D03 Mg3Y (#225) was studied in HSE06, where its density of states within about 0.2 eV of the Fermi level equals 0.413 states/eV per atom and its mean Fermi velocity equals 7.191 10⁵ m/s.
HfNb2C2 (#71) was studied in PBEsol, where its density of states within about 0.2 eV of the Fermi level equals 0.306 states/eV per atom, its shear modulus (Hill average) equals 137.9 GPa, its Young's modulus (Hill average) equals 341.4 GPa, its Poisson's ratio (Hill average) equals 0.238, its longitudinal speed of sound in a polycrystal equals 6.505 km/s and its transverse speed of sound in a polycrystal equals 3.813 km/s.
YCu2Al3 (#191) was studied in r2SCAN-L, where its density of states within about 0.2 eV of the Fermi level equals 0.246 states/eV per atom.
MnCo (#221) (biaxially strained by +2.4% in the (110) plane) was studied in r²SCAN, where its density of states within about 0.2 eV of the Fermi level equals 0.784 states/eV per atom, its mean Fermi velocity equals 3.484 10⁵ m/s, its spin polarisation near the Fermi level equals 79.91 %, its largest spin moment on one atom equals 3.134 μB, its energy relative to the unstrained cell equals 15.45 meV/atom and its mean in-plane stress, positive in tension equals 8.583 GPa.
Within HSE06, YNiC2 (#38) is found to have a density of states within about 0.2 eV of the Fermi level of 0.182 states/eV per atom and a mean Fermi velocity of 5.711 10⁵ m/s.
Ta3Mo (#71) (constrained to the Zr3Mo lattice) was studied in r²SCAN, where its density of states within about 0.2 eV of the Fermi level equals 1.028 states/eV per atom and its mean Fermi velocity equals 3.931 10⁵ m/s.
Within PBEsol, BaZn2Ge2 (Fmmm) (remark: doubtful: it relaxed to a cell whose proportions differ from the given one's by over 8%) is found to have a density of states within about 0.2 eV of the Fermi level of 0.210 states/eV per atom, a Drude plasma energy (mean over directions) of 3.534 eV, a Drude plasma energy (in the basal plane) of 3.823 eV, a Drude plasma energy (along c) of 2.870 eV, a resistivity times mean free path, ρλ (mean over directions) of 31.25 10⁻¹⁶ Ω m² and a resistivity times mean free path, ρλ (in the basal plane) of 27.68 10⁻¹⁶ Ω m².
PtPd2 (#63) was studied in WC, where its density of states within about 0.2 eV of the Fermi level equals 1.959 states/eV per atom.
Hf3ZrCN2 (#107) was studied in HSEsol, where its density of states within about 0.2 eV of the Fermi level equals 0.377 states/eV per atom.
Within r²SCAN, BaCuGaGe2 (#119) (constrained to the BaAgGaGe2 lattice) is found to have a density of states within about 0.2 eV of the Fermi level of 0.291 states/eV per atom, a Drude plasma energy (mean over directions) of 3.000 eV, a Drude plasma energy (in the basal plane) of 3.170 eV, a Drude plasma energy (along c) of 2.627 eV, a resistivity times mean free path, ρλ (mean over directions) of 35.04 10⁻¹⁶ Ω m² and a resistivity times mean free path, ρλ (in the basal plane) of 32.44 10⁻¹⁶ Ω m².
Within HISS, Ti6AuTe2 (#189) (remark: doubtful: the average over energy may be far from the value at the Fermi level itself, and can even change the other way) is found to have a density of states within about 0.2 eV of the Fermi level of 0.243 states/eV per atom.
Au6In (#123) (constrained to the Au6Ag lattice) was studied in LDA, where its density of states within about 0.2 eV of the Fermi level equals 0.300 states/eV per atom.
Nb2PtPd3 (#25) was studied in PBEsol, where its density of states within about 0.2 eV of the Fermi level equals 0.611 states/eV per atom, its shear modulus (Hill average) equals 95.69 GPa, its Young's modulus (Hill average) equals 252.6 GPa, its Drude plasma energy (mean over directions) equals 5.946 eV, its resistivity times mean free path, ρλ (mean over directions) equals 8.381 10⁻¹⁶ Ω m² and its Poisson's ratio (Hill average) equals 0.320.
Within r2SCAN+D3(BJ), VTi3Si2Ge2 (#6) (constrained to the ZrTi3Si2Ge2 lattice) is found to have a density of states within about 0.2 eV of the Fermi level of 0.615 states/eV per atom.
Mn2PtGe (P4/mmm) (-1.2% uniaxial strain along [100]) was studied in optB86b-vdW+SOC, where its density of states within about 0.2 eV of the Fermi level equals 0.831 states/eV per atom, its largest spin moment on one atom equals 3.046 μB and its largest orbital moment on one atom, in size equals 0.040 μB.
Within LDA, AlB2-type magnesium diboride (under uniaxial strain of +3% in the [11-20] direction, other dimensions fixed) is found to have a density of states within about 0.2 eV of the Fermi level of 0.236 states/eV per atom, a mean Fermi velocity of 8.338 10⁵ m/s, an energy relative to the unstrained cell of 11.16 meV/atom and a uniaxial stress, positive in tension of 12.61 GPa.
MoNb6In (#200) was studied in WC (remark: doubtful), where its density of states within about 0.2 eV of the Fermi level equals 0.767 states/eV per atom.
MnFe2Si (#225) (under uniaxial strain of +1.5% in the [001] direction, other dimensions fixed) was studied in r²SCAN, where its density of states within about 0.2 eV of the Fermi level equals 0.950 states/eV per atom, its mean Fermi velocity equals 2.451 10⁵ m/s, its spin polarisation near the Fermi level equals -9.48 % and its largest spin moment on one atom equals 2.225 μB.
Within revTPSS, tungsten diphosphide (WP2) (#12) ([100] axis strained uniaxially by +3%) is found to have a density of states within about 0.2 eV of the Fermi level of 0.319 states/eV per atom.
TiHfGaAl (Pmmm) (on the lattice of TiNbGaAl) was studied in WC, where its density of states within about 0.2 eV of the Fermi level equals 0.675 states/eV per atom and its mean Fermi velocity equals 4.654 10⁵ m/s.
Si5C (#156) ((0001) in-plane biaxial strain of +1.6%, no out-of-plane cell relaxation) was studied in HSE06, where its density of states within about 0.2 eV of the Fermi level equals 0.015 states/eV per atom, its energy relative to the unstrained cell equals 6.734 meV/atom and its mean in-plane stress, positive in tension equals 3.915 GPa.
Within EV93, Hf2VS3Te3 (P3m1) (on the lattice of Hf2NbS3Te3) is found to have a density of states within about 0.2 eV of the Fermi level of 0.443 states/eV per atom, a spin polarisation near the Fermi level of 50.94 % and a largest spin moment on one atom of 1.591 μB.
Within PBEsol, VPt2Ga (#225) is found to have a density of states within about 0.2 eV of the Fermi level of 1.173 states/eV per atom, a mean Fermi velocity of 2.605 10⁵ m/s, a spin polarisation near the Fermi level of 47.92 % and a largest spin moment on one atom of 1.438 μB.
TaNb2Au6 (#166) (at 8 gigapascals) was studied in r²SCAN, where its density of states within about 0.2 eV of the Fermi level equals 0.263 states/eV per atom.
TiAlC2 (#123) (constrained to the HfAlC2 lattice) was studied in revTPSS, where its density of states within about 0.2 eV of the Fermi level equals 0.556 states/eV per atom and its mean Fermi velocity equals 4.239 10⁵ m/s.
MgZr3 (#139) was studied in HSE06, where its density of states within about 0.2 eV of the Fermi level equals 0.585 states/eV per atom and its mean Fermi velocity equals 2.810 10⁵ m/s.
Within LDA, ruthenium monoboride (RuB) (#71) is found to have a density of states within about 0.2 eV of the Fermi level of 0.310 states/eV per atom and a mean Fermi velocity of 6.149 10⁵ m/s.
In3P2As (#164) ([0001] axis strained uniaxially by +0.5%) was studied in LDA, where its density of states within about 0.2 eV of the Fermi level equals 0.498 states/eV per atom.
Within HISS, SrPd2Al3 (#191) is found to have a density of states within about 0.2 eV of the Fermi level of 0.478 states/eV per atom.
Within optB88-vdW, Y2PdAg (P4/mmm) is found to have a density of states within about 0.2 eV of the Fermi level of 0.798 states/eV per atom.
VFeBi (P63/mmc) was studied in OFR2, where its density of states within about 0.2 eV of the Fermi level equals 1.284 states/eV per atom.
Within r²SCAN, SrAuSb (#187) is found to have a density of states within about 0.2 eV of the Fermi level of 0.143 states/eV per atom.